First-principles data

Mg2Cd2STe3 (space group Cm); HSE06; a-axis lattice constant 14.86 angstrom; cell parameter along the b axis 4.467 angstrom; c lattice constant 7.739 angstrom; ρ 4.523 g/cm^3; mean nearest-neighbor separation 2.662 angstrom; interaxial angle β in the conventional cell 100.4 deg
V2PdS2Se4 (space group C2/m), two-dimensional (2D) nanosheet, 1 layer thick; PET-OMAD-S (machine-learned potential) (remark: doubtful: it includes the strain energy of another functional's geometry); formation energy from the elements -0.62 eV per atom